Computed values

Calculations on ThCr2Si2-type BaCo2As2 (I4/mmm) (spins ferromagnetic) with DFT (PBE) yield a magnetic moment per atom of 0.20 μB/atom.